Crystal	Space group	Case	Theory	Density of states within about 0.4 eV of the Fermi level [states/eV per atom]
HfPd₂In	P4/mmm, #123	Al_{In}, at a (001) biaxial strain of +1.6% (ordered structure's axes), site fraction 1/8	HSE06	0.390
HfZr2S2Te3Se	Cm	-	HSE06+D3(BJ)	0.130
SnZr2MoS8	C2/m	neutral Zr vacancy, 24-atom cell	GGA-PBEsol	0.391
Y₁₀In₃Te₃	P-62m, #189	neutral In_{Te}, simulation box of 32 atoms	r²SCAN+D3(BJ)-ATM	0.714
Ag₂HgGeS₂Te₂	Fmm2, #42	neutral V_{Hg}, simulation box of 32 atoms	HISS	0.213
Sr₂Ca₆Ir	Fm-3m, #225	La_{Ca}, 1 out of 24	GGA-PBEsol	0.913
YRuGa₃	Pm-3m, #221	Pb_{Ga} (14-fold site), 1 out of 18	OFR2	0.400
YCuAl2	C2/m	neutral Cu vacancy (site 2 of 2), 36-atom cell	HSE06	0.443